Simulation summary

crystal; symmetry; system; functional; remark; result
monoclinic Ca2Ag7AuP4; No. 6; +2.4% biaxial strain parallel to (001), zero out-of-plane strain; mBEEF; -; density of electronic states g(E) within roughly 0.4 eV on either side of the Fermi level 0.148 states/eV per atom
monoclinic Y6SiGe5; No. 5; -; GAM; -; density of electronic states g(E) within roughly 0.4 eV on either side of the Fermi level 0.504 states/eV per atom
monoclinic Bi2In2Sb2Te9; No. 12; -; LDA; -; density of electronic states g(E) within roughly 0.4 eV on either side of the Fermi level 0.225 states/eV per atom
trigonal Ti2Pt3S3Se7; No. 156; +1.8% [11-20]/[1-100] shear strain; r2SCAN+D3(BJ); -; "density of electronic states g(E) within roughly 0.4 eV on either side of the Fermi level 0.221 states/eV per atom; ΔE vs. the undeformed cell 1.115 meV per atom; stress in shear 0.955 GPa"
trigonal NbMoSe4; No. 164; uniaxially strained by -3% along [11-20], zero transverse strain; rev-vdW-DF2; -; "density of electronic states g(E) within roughly 0.4 eV on either side of the Fermi level 0.428 states/eV per atom; ΔE vs. the undeformed cell 10.32 meV per atom; σ (uniaxial, tension positive) -5.135 GPa"
LaCuS3; R-3c; -; HSE06; -; density of electronic states g(E) within roughly 0.4 eV on either side of the Fermi level 0.284 states/eV per atom
orthorhombic MoRu4Al3; No. 65; -; GGA-PBEsol; -; density of electronic states g(E) within roughly 0.4 eV on either side of the Fermi level 0.400 states/eV per atom
monoclinic Ta2Nb9; No. 12; +4.5% uniaxial deformation along [001]; r²SCAN; -; "density of electronic states g(E) within roughly 0.4 eV on either side of the Fermi level 1.330 states/eV per atom; ΔE vs. the undeformed cell 8.206 meV per atom; σ (uniaxial, tension positive) 2.553 GPa"
rhombohedral OsBi6O12; No. 148; -; r²SCAN; -; density of electronic states g(E) within roughly 0.4 eV on either side of the Fermi level 0.321 states/eV per atom
trigonal WNb2S2Se2Te2; No. 156; -; r2SCAN+rVV10; -; density of electronic states g(E) within roughly 0.4 eV on either side of the Fermi level 0.581 states/eV per atom
trigonal Ni5Ag3In4; No. 156; -; GGA-PBEsol; -; density of electronic states g(E) within roughly 0.4 eV on either side of the Fermi level 0.606 states/eV per atom
orthorhombic Zr8Co3Cu; No. 21; -; r2SCAN-L; -; density of electronic states g(E) within roughly 0.4 eV on either side of the Fermi level 1.231 states/eV per atom
orthorhombic Ti3Co5Al4; No. 25; biaxially strained by +3% in the (010) plane; r²SCAN; doubtful; "density of electronic states g(E) within roughly 0.4 eV on either side of the Fermi level 0.571 states/eV per atom; spin polarization around the Fermi energy -1.99 %; largest on-site spin moment 1.098 μB"
monoclinic Nb10Mo; No. 12; -; HSEsol; -; density of electronic states g(E) within roughly 0.4 eV on either side of the Fermi level 0.984 states/eV per atom
orthorhombic InB6N4As3; No. 44; -; r²SCAN; -; density of electronic states g(E) within roughly 0.4 eV on either side of the Fermi level 0.054 states/eV per atom
monoclinic Zr3PdSi3; No. 12; biaxially strained by +1.5% in the (001) plane; r²SCAN; -; "density of electronic states g(E) within roughly 0.4 eV on either side of the Fermi level 0.428 states/eV per atom; ΔE vs. the undeformed cell 6.958 meV per atom; ⟨σ∥⟩ (tension positive) 4.210 GPa"